Sn7BeCo16Fe7P (I4mm) was studied in r2SCAN, where its modulus of rigidity equals 83 GPa and its E equals 217 GPa.